First-principles data

RPBE ΔSCF on r2SCAN+rVV10 geometries gives a surface Ti atom (bonded to 6 Si, and to O of the adsorbate; 0.1 Å below the adsorbate-free surface's top heavy atom) beside reacted Mo(CO)6 (split into C6MoO5 (on Si and Ti) and O (on Si and Ti)) on bare TiSi2 (001) substrate (C54 phase) (areal coverage of 0.64 per square nanometer) (remark: its lab check passed, but had no case like this; the thin slab distorts; the surface is metastable, as it has a lower form; its calibration, in a metal, may not carry over; other products may be lower) a core-level Ti 2p3/2 binding energy (from the Fermi level, calibrated to one measured line) of 453.80 eV.